{"compound": "L10 NiCu", "system": "neutral nickel-on-copper antisite defect, in the nickel-rich limit, using a cell of 32 atoms", "method": "PBEsol", "energy of formation [eV]": 0.05}